First-principles data

At the DFT-r2SCAN level, Fe4CoAl2 in #166 shows a magnetic moment per atom of 1.4 μB/atom.
According to DFT-PBEsol, the (100) surface plane of SrMnPdAs2 in #119 (4.2 Å film) has a magnetic moment per atom of 0.6 μB/atom.
At the DFT-PBEsol level, a (001)-cut slab of ErTiGe (about 8 Å thick, with Gd for the outermost Er) shows a magnetic moment per atom of 2.2 μB/atom.
At the HISS level, a 2D sheet of OsO2Cl2 in #139 (1 layer) (remark: doubtful) shows a magnetic moment per atom of 0.2 μB/atom.
At the r²SCAN+SOC level, Mg2MnI6 in #162 shows a magnetic moment per atom of 0.6 μB/atom.
According to WC, CuCrO4 in #63 has a magnetic moment per atom of 0.2 μB/atom.
At the WC level, the (101) surface plane of Pd5Ni in #123 (10.6 Å film) shows a magnetic moment per atom of 0.3 μB/atom.
According to DFT-r2SCAN, MnRh5In4 in #123 has a magnetic moment per atom of 0.5 μB/atom.
At the DFT-PBEsol level, the (311) surface plane of Cu3Au-type VPt3 (3.5 Å film) shows a magnetic moment per atom of 0.3 μB/atom.
According to DFT-PBEsol, the (100) surface plane of WCrB2 in #109 (7.5 Å film) has a magnetic moment per atom of 0.1 μB/atom.
At the DFT-HSE06 level, TbGa2 in #191 shows a magnetic moment per atom of 2.1 μB/atom.
According to PBEsol+SOC, MnRuNiGa in #216 has a magnetic moment per atom of 1.0 μB/atom.